{"formula": "HCOOH adsorbed on the (10-15) face of ruthenium with an existing adlayer of 1.8 EtCp/nm²", "case": "1.69 nm² cell", "xc": "rev-vdW-DF2", "remark": "an adsorbed state may be short-lived", "minimum bond length from adsorbed-species oxygen to surface ruthenium [angstrom]": 2.01, "minimum bond length from adsorbed-species carbon to surface ruthenium [angstrom]": 2.12, "max. O-C bond length (adsorbate) [angstrom]": 1.44, "d_C–H of the adsorbed species [angstrom]": 1.10, "d_O–H of the adsorbed species [angstrom]": 0.99}